DFT results

Crystal & Space group & Theory & Density of states within about 0.2 eV of the Fermi level [states/eV per atom] \\
\hline
Zn$_6$SnPbO$_2$ & Fm$\bar{3}$m, #225 & r²SCAN & 0.290 \\